Simulation summary

## tetragonal HfTiCu [P4/nmm]
HISS results
density of states within about 0.2 eV of the Fermi level: 0.324 states/eV per atom

## tetragonal SrMg3La2 [P4/mmm], (110) slab, 5.6 Å thin film
HSE06 hybrid DFT results
remark: doubtful
density of states within about 0.2 eV of the Fermi level: 0.495 states/eV per atom

## rhombohedral TaNb2Co9 [R-3m], (0001) slab, 12.3 Å thin film
SOGGA results
density of states within about 0.2 eV of the Fermi level: 0.964 states/eV per atom
spin polarisation near the Fermi level: -33.83 %
largest spin moment on one atom: 1.056 μB

## SnSb3Te6 [Cm], sheet, 2 layers
SOGGA results
density of states within about 0.2 eV of the Fermi level: 0.359 states/eV per atom

## SrRhZn, (100)-cut slab, about 9 Å thick, orientation given in the ordered crystal's axes, with cobalt in place of the outermost rhodium
HSE12s results
remark: doubtful
density of states within about 0.2 eV of the Fermi level: 0.622 states/eV per atom

## Zr4ZnSb [P4/mcc], (101) surface, 8.6 Å film
r2SCAN meta-GGA results
density of states within about 0.2 eV of the Fermi level: 0.989 states/eV per atom

## NiPt, (001)-cut slab, thickness ≈ 8 Å, Ru substituted for the outermost Ni
DFT (PBEsol) results
remark: doubtful
density of states within about 0.2 eV of the Fermi level: 1.821 states/eV per atom

## Ti4Ru5Ge [P4/mmm], (101) surface, 9.0 Å film
rev-vdW-DF2 results
density of states within about 0.2 eV of the Fermi level: 0.517 states/eV per atom

## hexagonal ZrNiSi [P63mc], (11-20) slab, 6.0 Å thin film
DFT-LDA results
remark: doubtful: the cells may differ in a second way, such as a distortion that only some of them made, so their differences needn't come from the stated change
density of states within about 0.2 eV of the Fermi level: 0.936 states/eV per atom

## tetragonal BaPt4B4 [I4/m], (001) slab, 7.0 Å thin film
HISS results
remark: doubtful: the cells may differ in a second way, such as a distortion that only some of them made, so their differences needn't come from the stated change
density of states within about 0.2 eV of the Fermi level: 0.126 states/eV per atom

## trigonal Ba2MgSn6 [P-3m1], (10-10) slab, 6.0 Å thin film
r2SCAN+rVV10+SOC results
remark: doubtful
density of states within about 0.2 eV of the Fermi level: 0.391 states/eV per atom

## Mn4Al3, (001) film, about 10 Å thick ({100} on the underlying cubic axes)
mBEEF results
density of states within about 0.2 eV of the Fermi level: 0.968 states/eV per atom

## tetragonal Ta5Te2 [I4/mmm]
r2SCAN+D3(BJ) results
density of states within about 0.2 eV of the Fermi level: 0.617 states/eV per atom

## PtAg2, (10-11)-cut slab, ~11 Å thick ({511} of the parent cubic lattice), outermost Ag replaced by Au
DFT (PBEsol) results
density of states within about 0.2 eV of the Fermi level: 0.400 states/eV per atom

## tetragonal Pt8Ni [I4/mmm], (100) slab, 12.3 Å thin film
HSE06 hybrid DFT results
density of states within about 0.2 eV of the Fermi level: 0.589 states/eV per atom
spin polarisation near the Fermi level: -16.83 %
largest spin moment on one atom: 1.521 μB

## tetragonal SrRh2Sn2 [I4/mmm], (100) slab, 4.4 Å thin film
HISS results
remark: doubtful
density of states within about 0.2 eV of the Fermi level: 0.514 states/eV per atom

## tetragonal V2WSi2 [P4/mbm], (100) slab, 12.9 Å thin film
HSE06 hybrid DFT results
density of states within about 0.2 eV of the Fermi level: 0.312 states/eV per atom

## monoclinic Pd5Au [C2/m], (100) slab, 9.0 Å thin film
AM05 results
density of states within about 0.2 eV of the Fermi level: 1.969 states/eV per atom

## cubic Ca3Cu4Ga4 [I-43m], (100) slab, 11.2 Å thin film
DFT-LDA results
density of states within about 0.2 eV of the Fermi level: 0.663 states/eV per atom

## V3Ir [Fm-3m], (110) surface, 8.4 Å film
GAM results
density of states within about 0.2 eV of the Fermi level: 0.991 states/eV per atom

## MoCo3 [Pmmn], (100) surface, 8.0 Å film
WC results
density of states within about 0.2 eV of the Fermi level: 1.195 states/eV per atom
spin polarisation near the Fermi level: -31.10 %
largest spin moment on one atom: 1.030 μB

## orthorhombic NbPtSi [Pnma], (010) slab, 7.6 Å thin film
DFT (PBEsol) results
density of states within about 0.2 eV of the Fermi level: 0.845 states/eV per atom

## tetragonal MgZrPd2 [P4/mmm], (110) slab, 6.8 Å thin film
r2SCAN meta-GGA results
density of states within about 0.2 eV of the Fermi level: 0.479 states/eV per atom

## triclinic Pd8SnAs2 [P-1], (100) slab, 8.9 Å thin film
BEEF-vdW results
density of states within about 0.2 eV of the Fermi level: 0.439 states/eV per atom